Computed values

The band of the umbrella of CH3 bonded to Si (8 modes per cell) on α-cristobalite SiO2(101) with 4.9 Si-CH3 per nm² (supercell cross-section 1.6 nm²) was studied in r2SCAN+rVV10 (remark: such values missed their lab check in r2SCAN+rVV10), where its position of the band's lowest-lying mode in the harmonic approximation equals 1264 cm-1, its position of the band's highest-lying mode in the harmonic approximation equals 1284 cm-1, its ν̃_harm (E ⊥ surface) equals 1284 cm-1 and its ω_harm (E ∥ surface) equals 1264 cm-1.